First-principles data

r2SCAN+rVV10//rev-vdW-DF2 run on decomposition of surface-bound MoOBr₃ to surface-bound MoOBr₂ and Br on Mo(110) with 8.9 coadsorbed C atoms per nm², 1.12 nm² surface supercell (remark: the same calculation in rev-vdW-DF2 missed its lab check on clean surfaces' barriers; the surface itself rearranges; an adsorbed state may be short-lived; the layer has a lower arrangement that the search missed; may include a further rebuilding of the surface) finished: E_a from the adsorbed reactant = 0.01 eV
optB88-vdW//rev-vdW-DF2 run on reaction cyclo[C(CH2CH3)CH2CHCHCHCH]* → PhEt* + H* on Ru(0001), PhEt: ethylbenzene (remark: the same calculation in rev-vdW-DF2 missed its lab check) finished: E_a from the adsorbed reactant = 0.51 eV